## Zn₂Cd₂Se₃Te (space group #160)
r²SCAN results
lattice constant a: 4.249 Å
lattice constant c: 41.80 Å